Computed values

the GaIrRuV (1 1 0) surface in F-43m, no. 216 (slab thickness = 4.2 Å) was studied in PBEsol, where its surface energy per unit area equals 2.06 J/m².

The (111) surface of BaBi3 in Pm-3m (5.8 Å film) was studied in PBEsol, where its surface energy per unit area equals 0.40 J/m².

The (11-20) surface of CdAlSbS in R3m (4.3 Å film) was studied in HSE06, where its surface energy per unit area equals 0.37 J/m².

The (001) surface of rock-salt ZrN in Fm-3m (6.8 Å film) was studied in LDA (remark: doubtful: it includes the strain energy of another functional's geometry), where its surface energy per unit area equals 1.90 J/m².

the AlCo2Si (1 1 0) surface in P4/mmm, no. 123 (slab thickness = 15.2 Å) was studied in LDA (remark: doubtful: it includes the strain energy of another functional's geometry), where its surface energy per unit area equals 2.21 J/m².

Within optB86b-vdW, the Ag3Te (10-11) surface in P63/mmc, no. 194 (slab thickness = 10.6 Å) (remark: doubtful: it includes the strain energy of another functional's geometry) is found to have a surface energy per unit area of 0.42 J/m².

The (110) surface of TaNbMoMn in F-43m (4.4 Å film) was studied in SevenNet-0 (machine-learned potential), where its surface energy per unit area equals 2.43 J/m².

Within PET-OMat-S (machine-learned potential), the V3C2 (0 1 0) surface in Cmcm, no. 63 (slab thickness = 18.6 Å) is found to have a surface energy per unit area of 3.50 J/m².

Within PBEsol, the (11-20) surface of Bi2AsS in R-3m (8.0 Å film) is found to have a surface energy per unit area of 0.40 J/m².

The (001) surface of NaAlSe2 in C2/m (5.6 Å film) was studied in r²SCAN, where its surface energy per unit area equals 0.51 J/m².

The (100) surface of Sc4TiO4Se4 in C2/m (6.6 Å film) was studied in r²SCAN, where its surface energy per unit area equals 0.95 J/m².

Within PBEsol, the Al5Ni2RhRu2 (1 1 0) surface in P4mm, no. 99 (slab thickness = 6.3 Å) is found to have a surface energy per unit area of 2.15 J/m².